Simulation summary

| crystal | symmetry | system | functional | result |
|---|---|---|---|---|
| monoclinic CaGa4O7 | C2/c | P replacing O (site 1 of 4), 1 in 14 | DFT (r2SCAN) | lattice parameter along the a axis 13.82 Å; unit-cell edge length b 9.370 Å; c 5.514 Å; average distance from the dopant site to its 2 nearest neighbors 2.236 Å; lattice volume change on a per-atom basis 6.539 % |
| monoclinic ordered Ge0.5Si6.5C | Cm | In replacing Si (site 1 of 10), 1 in 26 | DFT (r2SCAN) | lattice parameter along the a axis 12.98 Å; unit-cell edge length b 7.267 Å; c 6.427 Å; average nearest-neighbor distance at the doped site 2.229 Å; lattice volume change on a per-atom basis 1.716 % |
| tetragonal Au4Cu4In | I4/m | - | DFT (r2SCAN) | lattice parameter along the a axis 8.030 Å; c 4.347 Å; mass density 13.71 g/cm^3; mean nearest-neighbour (NN) spacing 2.526 Å; shortest interatomic contact 2.359 Å |
| monoclinic Li2Cu2TeO6 | C2/m | Hg replacing Li, 1 in 8 | DFT (r2SCAN) | lattice parameter along the a axis 5.770 Å; unit-cell edge length b 8.659 Å; c 5.449 Å; average distance from the dopant site to its 4 nearest neighbors 2.272 Å; lattice volume change on a per-atom basis 5.130 % |
| Y2TeSe | R3m | Br substituting for Se, 1 in 7 | DFT (r2SCAN) | lattice parameter along the a axis 4.103 Å; c 21.92 Å; average distance from the dopant site to its 6 nearest neighbors 2.935 Å; lattice volume change on a per-atom basis 0.172 % |
| trigonal InGa5Sb6 | P3m1 | - | DFT (r2SCAN) | lattice parameter along the a axis 4.387 Å; c 21.50 Å |
| orthorhombic GdMnGe2O7 | Cmme | - | DFT-PBEsol | lattice parameter along the a axis 7.836 Å; unit-cell edge length b 13.39 Å; c 4.759 Å |
| orthorhombic Ta3WMo2 | Cmmm | - | DFT (r2SCAN) | lattice parameter along the a axis 4.642 Å; unit-cell edge length b 9.652 Å; c 4.475 Å; mass density 15.22 g/cm^3; mean nearest-neighbour (NN) spacing 2.755 Å; shortest interatomic contact 2.754 Å |
| B3 BeSe | - | Pt replacing Be, 1 in 27 | DFT (r2SCAN) | lattice parameter along the a axis 5.190 Å; average distance from the dopant site to its 4 nearest neighbors 2.449 Å; lattice volume change on a per-atom basis 1.291 % |
| orthorhombic Ru7CoAl8 | Cmmm | Cu replacing Ru (site 1 of 4), 1 in 14 | DFT-PBEsol | lattice parameter along the a axis 5.922 Å; unit-cell edge length b 8.370 Å; c 8.363 Å; average distance from the dopant site to its 8 nearest neighbors 2.612 Å; lattice volume change on a per-atom basis -0.206 % |
| alpha-B | - | substitutional Be (6-fold site), 8.33% Be | DFT-PBEsol | lattice parameter along the a axis 4.849 Å; c 12.96 Å; average distance from the dopant site to its 6 nearest neighbors 1.879 Å; lattice volume change on a per-atom basis 3.430 % |
| orthorhombic CdSnO3 | Pnma | Ta replacing Sn, 12.5% Ta | DFT (r2SCAN) | lattice parameter along the a axis 5.616 Å; unit-cell edge length b 7.924 Å; c 5.493 Å; average distance from the dopant site to its 6 nearest neighbors 2.002 Å; lattice volume change on a per-atom basis 0.849 % |
| monoclinic Cd2Hg2ZnS5 | Cm | - | hybrid DFT (HSE06) | lattice parameter along the a axis 13.60 Å; unit-cell edge length b 4.096 Å; c 10.06 Å; mass density 5.785 g/cm^3; mean nearest-neighbour (NN) spacing 2.473 Å; conventional unit-cell parameter β 119.3 ° |
| trigonal InBSb2 | P3m1 | - | DFT (r2SCAN) | lattice parameter along the a axis 4.110 Å; c 7.122 Å; mass density 5.883 g/cm^3; mean nearest-neighbour (NN) spacing 2.446 Å; average distance from B to its 4 nearest neighbors 2.426 Å |
| HgZn2S3 | P21 | - | hybrid DFT (HSE06) | lattice parameter along the a axis 3.929 Å; unit-cell edge length b 6.433 Å; c 10.53 Å; mass density 5.429 g/cm^3; mean nearest-neighbour (NN) spacing 2.381 Å; conventional unit-cell parameter β 100.7 ° |
| triclinic ordered PbSe0.25Te0.75 | P-1 | Al replacing Pb (next to 1 Se and 5 Te), 1 in 16 | DFT (r2SCAN) | lattice parameter along the a axis 4.531 Å; unit-cell edge length b 7.874 Å; c 7.854 Å; average distance from the dopant site to its 6 nearest neighbors 2.996 Å; lattice volume change on a per-atom basis -1.228 % |